Simulation summary

crystal & symmetry & theory & G [GPa] & tensile modulus [GPa] \\
\hline
PdS2 & Pbca & r2SCAN+rVV10 & 24 & 61 \\